When an In atom (neighbours O at 2.13, 2.15, 2.16, 2.18, 2.19 and 2.50 Å; nearest metal Zn at 2.98 Å; 4.76 Å from the defect) at an O vacancy (charge +1; the missing O was bonded to 1 In and 2 Zn; nearest metals Zn at 1.7 Å, In at 1.9 Å, Zn at 2.3 Å, In at 3.3 Å and Zn at 3.3 Å) in amorphous InGaZnO4 (cooled at 270 K/ps) is calculated with r2SCAN (remark: a learned potential made the glass; it may ionize in a larger cell; this form is never the stable one in HSE06), the s-orbital spin population in the atom's PAW sphere is 0.005 electrons, the np↑ − np↓ within the atomic PAW sphere is 0.001 electrons and the spin-up minus spin-down d occupation in the atom's PAW sphere is 0.001 electrons.

We ran HSE06-D3//r²SCAN+rVV10 on trimethyl(pyrrolidino)silane adsorbed on Si(100)-(2×1), with one OH and one H on each dimer, and every OH on the same side of the row (molecular adsorption, coverage 0.85 nm⁻²) (remark: not checked against measurements) and found that its adsorption energy E_ads (negative = exothermic) is -0.93 eV.

When a two-atom system of uncharged Mo and Ru in free space (most stable electronic state found within the spin-unrestricted approach) is calculated with scalar-relativistic Hartree-Fock (remark: unlike r2SCAN's), the twice the total spin projection (2S_z) at 0.4 Å is 4, the twice the total spin projection (2S_z) at 0.45 Å is 2, the twice the total spin projection (2S_z) at 0.8 Å is 4, the twice the total spin projection (2S_z) at 1 Å is 4 and the twice the total spin projection (2S_z) at 1.1 Å is 4.

We ran r²SCAN ΔSCF on r²SCAN+rVV10 geometries on a C atom (in C4H8O; bonded to 3 H and C) of reacted butanal (inserted into a surface Si-O bond) on amorphous SiO2 with 4.1 OH groups/nm² (adsorbate coverage of 0.69 per nm²) (remark: not checked against measurements; one small patch, and a learned potential made the glass; the surface is metastable, as it has a lower form; other products may be lower) and found that its core-level C 1s binding-energy shift (relative to C bonded to 3 H and C in gaseous butanal) is -0.53 eV, its initial-state part of the C 1s shift (relative to C bonded to 3 H and C in gaseous butanal) is 0.17 eV and its final-state (screening) part of the C 1s shift (relative to C bonded to 3 H and C in gaseous butanal) is -0.70 eV.

We ran PBE0-D3(BJ) on the gas-phase reaction SbH3 + H2O → SbH2(OH) + H2 (remark: not checked against measurements) and found that its enthalpy of reaction at 298 K is 24.5 kJ mol⁻¹ and its ΔS(298 K, 1 bar) for the reaction is -17 J/(mol K).

We ran HSE06 (relaxed in HSE06) on interstitial O in amorphous In-Ga-Zn-O with an In:Ga:Zn atomic ratio of 4:2:3 (site-averaged, Fermi level at the conduction band minimum (n-type limit), ½O2 reference) (remark: a learned potential made the glass; not checked against measurements, and a related check on crystals missed) and found that its formation energy at charge 0 is 0.90 eV, its formation energy at charge -1 is 0.53 eV and its formation energy at charge -2 is -0.72 eV.

We ran r2SCAN on an O atom (bonded to 1 In and 3 Zn; 3.96 Å from the defect) at interstitial H (charge -1; as a hydroxyl; nearest metals Zn at 2.5 Å, Zn at 2.6 Å, In at 2.7 Å, In at 2.9 Å and Zn at 2.9 Å) in In-Ga-Zn oxide (amorphous, 2:1:3 metal atomic ratio) (remark: such values missed their lab check; a learned potential made the glass; it may ionize in a larger cell; metals trap two of the electrons, and in HSE06 such forms are almost never as stable as charge +1) and found that its electric quadrupole coupling constant C_Q of the O-17 nucleus is -2.22 MHz and its asymmetry ηQ of the quadrupole coupling tensor is 0.59.

When the reaction MoCp(CO)2(NO)* → MoCp(CO)2* + NO* on Mo(110) precovered with 11.4 H per nm² (cell cross-section 1.75 nm^2) is calculated with harmonic transition-state theory on r²SCAN+rVV10//rev-vdW-DF2 (remark: the same calculation in rev-vdW-DF2 missed its lab check on clean surfaces' barriers; only an estimate, as no saddle converged; may be too fast, as any rise to the separated fragments isn't counted), the base-10 logarithm of the reaction probability per incident gas molecule at 300 °C, if not blocked by the layer is 0.0.

When gaseous Ph (name: phenyl radical) is calculated with binary-encounter-Bethe (BEB) theory on Hartree-Fock orbitals with an ωB97M-V threshold, the maximum total EI cross section is 12.2 Å².

We ran HSE06 (partly with r²SCAN force constants) + T-matrix and Boltzmann transport on aluminum-site gold in α-aluminum oxide (No. 167) (q = -2, Au relaxed off-site, no electron–phonon scattering, defect density 1e20 cm⁻³, isotropic average) (remark: the same calculation in r2SCAN missed its lab check on dopants that give free carriers; the defect's scattering is probably a little low) and found that its phonon thermal conductivity at 300 K with defect-induced force-constant changes but no mass difference is 28.1 W/m·K.

When manganese substituted on the Cu sublattice at the symmetric (101)[010] tilt grain boundary in θ-CuAl2 (solute concentration per unit boundary area: 4.34 nm⁻²) is calculated with r²SCAN + Landauer transport (remark: this method missed its lab check on pure metals' clean boundaries; a lower structure of the clean boundary exists; the solute hardly binds there; the solute's site lies off the boundary plane; the functionals differ widely on the added resistance; what a magnetic solute adds depends strongly on the functional; the functionals differ on the solute's moment; may not be converged), the added area-specific resistance vs. the undoped boundary is 0.298 fΩ m², the area-specific resistance is 0.966 fΩ m², the R̄ is 48.6 % and the Landauer conductance per unit area is 0.5025 ×10¹⁵ S/m².

When tricarbonyl(2,3-dimethylbutadiene)ruthenium adsorbed on a full inhibitor layer of 3-hexyne (bound by hexyne → C6H9* + ½ H2; 2.7 per nm²) on bare copper(111) (simulation cell cross-section 1.48 nm²) is calculated with optB88-vdW//r²SCAN+rVV10 (remark: not checked against measurements), the molecular E_ads, negative for exothermic adsorption is -0.77 eV.

When the elementary step CHCHCHCHCH* → CHCHCHCCH* + H* at the Co/Si-terminated (100) surface of CoSi is calculated with rev-vdW-DF2 (remark: this method missed its lab check), the energy barrier for the surface reaction from the adsorbed initial state is 0.84 eV.

We ran ωB97M-V/SMD//B3LYP-D4 with 12 explicit outer waters on the uncharged aqueous species [Sb(C5H7O2)(OH)2] (seesaw, singlet, ligand bound by 2 carbonyl O; ligand, in any protonation state: acetylacetonate) and found that its net intrinsic atomic orbital charge of the outer-sphere water molecules is -0.20 e.

When CH2 on beta-Si3N4 (0001) having 6.0 NH2/nm² plus 6.0 NH/nm² (molecular adsorption, coverage 0.67 nm⁻²) is calculated with r²SCAN+rVV10 (remark: at best metastable, as a reacted form is lower in r2SCAN+rVV10), the q_ads (Bader, net) is -0.23 e, the shift in the local vacuum level above the surface upon adsorption is 0.56 eV and the unsigned net spin moment of the adsorbate by Hirshfeld population analysis is 0.00 μB.

When V3PN (No. 63) is calculated with r²SCAN with spin–orbit coupling (remark: not checked against measurements), the Sharvin conductance per unit area through the (111) plane is 0.703 ×10¹⁵ S/m² and the orientation-averaged ballistic conductance per unit area is 0.648 ×10¹⁵ S/m².

When an unsupported (01-12) slab of corundum-type α-Ga2O3 (space group R-3c) containing 8 cation layers (reference cell for hkl: 5.0 × 5.0 × 13.4 Å, adsorbate loading per face: 1 H2O per 27 Å²) is calculated with r²SCAN+rVV10 (remark: not checked against measurements), the CN_eff (cation layer 1 from the surface, two-face average) is 5.1, the CN_eff (cation layer 2 from the surface, two-face average) is 5.6, the CN_eff (cation layer 3 from the surface, two-face average) is 5.7 and the CN_eff (cation layer 4 from the surface, two-face average) is 5.7.

When the reaction Ru(CO)3(dmbd·H)* + H2 → RuH(CO)3(dmbd·H)* + H* (with that H on an atom that held the fragment) on amorphous Ta2O5 with 4.7 OH per nm², carrying the product of O-H* + Ru(dmbd)(CO)3 → O-Ru(CO)3(dmbd·H)* (1.27 nm² surface unit cell, gas-phase pressure of 10 Pa) is calculated with transition-state theory on rev-vdW-DF2//r²SCAN+rVV10 (remark: not checked against measurements; a by-product's leaving isn't counted; a product has no bond to the surface, and might desorb; one patch of a glass that a learned potential made; other bonds change too; the precursor's own reaction is doubtful; the product can fall back, so it assumes a further step that takes 1 s; the saddle may be that of another motion; the slab has a lower form; with estimated vibrations), the log10 of the net rate per site in s⁻¹ at 150 °C, ignoring competing reactions is -11.7, the log10 of the net rate per site in s⁻¹ at 250 °C, ignoring competing reactions is -11.6, the log10 of the net rate per site in s⁻¹ at 350 °C, ignoring competing reactions is -11.5 and the log10 of the net rate per site in s⁻¹ at 450 °C, ignoring competing reactions is -11.5.

When the product complex of the gas-phase reaction RuCp2 + SiCl(OSiH3)3 → RuCpCl + Si(OSiH3)3(cyclo[CHCHCHCHCH]) (singlet; second reactant: a molecular model of a chloride; surface modeled: silica) is calculated with r²SCAN-D4//ωB97X-D3(BJ) (remark: not checked against measurements), the enthalpy minus the summed enthalpies of the isolated reactants, all at 298 K is 105.0 kJ mol⁻¹.

When the W⁻ + S dissociation channel of gas-phase WS⁻ is calculated with ωB97M-V//ωB97X-D3(BJ) (remark: not checked against measurements; includes a large, rough spin-orbit shift; a ground state's spin is unsure), the dissociation energy (T = 0 K) is 5.63 eV.

When a Ga vacancy with added 3 H near the interface of amorphous SiO2 on amorphous InGaZnO4 (model 2) (d_int = 2.4 Å (in a-InGaZnO4, from interface #1)) is calculated with r2SCAN (remark: one site in one model; includes a wider rearrangement of the stack; not checked against measurements), the passivation reaction energy referenced to H2 molecules, with the Fermi level at mid-gap of amorphous InGaZnO4 (negative = exothermic) is -6.07 eV.

When SrZn2 (No. 74) (structure optimized with r2SCAN, axes chosen so that b > c > a) is calculated with r²SCAN + Boltzmann transport with a constant relaxation time (remark: this method missed its lab check on Hall coefficients for a constant mean free path; a component's sign depends on the scattering that is assumed), the low-field Hall coefficient R0 for H ∥ a at T = 295 K is -3.15 ×10⁻¹⁰ m³/C, the ordinary Hall coefficient R0 at 295 K in a weak field parallel to b (negative for electron-like carriers) is 5.47 ×10⁻¹⁰ m³/C, the low-field ordinary RH (295 K, H ∥ c) is 4.19 ×10⁻¹⁰ m³/C and the ordinary ⟨RH⟩ (295 K, B → 0, orientation average) is 2.17 ×10⁻¹⁰ m³/C.

When a parallel bilayer of GaSe-type AlTe on InSe midway between AbbA BccB and AbbA CaaC stacking (sites lettered from the bottom, anions in capitals, strained to a common lattice) is calculated with rev-vdW-DF2 (remark: not checked against measurements; sensitive to the choice of valence shells), the relative energy with respect to AbbA BccB stacking is 19.65 meV per unit cell and the vertical distance between the nearest atomic planes of adjacent layers is 3.362 Å.

When NH3 adsorbed on the bare (110) facet of Ta (molecular adsorption, coverage 0.81 nm⁻²) is calculated with rev-vdW-DF2, the min. d(N–Ta), adsorbate N to surface Ta is 2.31 Å.

We ran RPBE//rev-vdW-DF2 on the EtCp-covered Ru(10-15) surface (2.4 ligands/nm²) with one H adatom added (cell cross-section 1.69 nm^2) (remark: the same calculation in rev-vdW-DF2 missed its lab check on clean surfaces) and found that its formation energy referenced to gas-phase H2 is -0.32 eV.

When the gas-phase dissociative electron attachment e⁻ + SnMe(vinyl) → Sn(vinyl)⁻ + CH3 is calculated with CCSD(T)//ωB97X-D3(BJ) (remark: not checked against measurements), the thermodynamic threshold (T = 0 K) is 1.30 eV.

When acetone adsorbed on bare Rh(111) (molecular adsorption, coverage 1.01 nm⁻²) is calculated with vdW-DF2, the min. d(C–Rh), adsorbate C to surface Rh is 2.20 Å.

We ran LDA on Gd/Ta co-substituted Hf0.5Zr0.5O2 (monoclinic, P21/c) with cation fractions of 3.12% and 3.12%, respectively (fully relaxed, single Hf15Zr15GdTaO64 SQS) (remark: not checked against measurements) and found that its average high-frequency dielectric constant ε∞ is 5.16.

When interstitial B in C (Fd-3m) (charge +1, atom: B with 3 C at 1.32 to 1.46 Å, part of the defect) is calculated with HSE06 ΔSCF on r²SCAN geometries (remark: such values missed their lab check, which had only other elements), the B 1s XPS chemical shift vs. B on the C site (q = -1) is 3.97 eV.

When a periodic (001) heterostructure of rutile-structured TiO2 and GeO2 (stress-free stack of alternating 2- and 1-cation-plane slabs, P21/c, ideal rutile coordinates with b ≥ a, evaluated for one domain at 0 K and constant strain) is calculated with PBEsol (remark: the same calculation in r2SCAN+rVV10 missed its lab check; undoped rutile TiO2 comes out much too soft), the relative permittivity perpendicular to the layers, evaluated between ±1 MV/cm is 54.0, the out-of-plane polarisation induced by a field of 1 MV/cm is 4.69 μC/cm2 and the Wst (1 MV/cm, E ⊥ layers) is 2.33 J/cm³.

We ran PBEsol on rescaled r²SCAN geometries (VASP) on Pb substituting for Si at the (0001) single Shockley-type stacking fault, (3,1) in Zhdanov notation, in silicon carbide (No. 186) (polytype 4H, Zhdanov numbers along the outward normal of the Si face, net charge 0) (remark: not checked against measurements) and found that its segregation energy at the site closest to the fault plane (relative to the bulk hexagonal site, negative if bound) is 0.048 eV and its E_seg (lowest-energy site near the SF vs. bulk h site, negative = bound) is -0.001 eV.

When the reaction CF3C(O)2CHC(CF3)O* → hfac* + O* on Ir(211) (hfac: hexafluoroacetylacetonate) is calculated with r²SCAN+rVV10//rev-vdW-DF2 (remark: not checked against measurements), the ΔE_rxn (species adsorbed separately) is -1.04 eV.